DFT results

Formula & Symmetry & Functional & Room-temperature resistivity [μΩ·cm] \\
\hline
Zr$_3$Au$_2$In & No. 123 & DFT-r2SCAN & 35.0 \\